Crystal; Space group; System; Method; Result
AgMg15Si16O48; Cmm2; -; HSE; calculated band gap 1.89 eV
TaRhSi; Pnma; (112) surface; r²SCAN+rVV10; surface energy 2.80 J/m2
TaPt3; No. 59; (001) surface; r²SCAN; surface energy 1.95 J/m2
HoNiSi2; Cmcm; (110) surface, no spin; r²SCAN; surface energy 1.59 J/m2